gaseous B(NH2)(NHtBu)2, name: aminobis(tert-butylamino)borane by ωB97X-D3(BJ) => Hirshfeld charge on the B atom 0.18 e, Hirshfeld charge on the amido ligand -0.08 e, Hirshfeld charge on each tert-butylamido ligand -0.05 e